DFT results

r²SCAN run on CdAs2 (space group P21/c), (010) surface, 8.0 Å film finished: surface energy = 0.44 J/m²
r²SCAN run on Ga4Rh2IrSr (space group R-3m), neutral Sr vacancy defect, relative to the pure elements, supercell of 32 atoms finished: E_f = 3.05 eV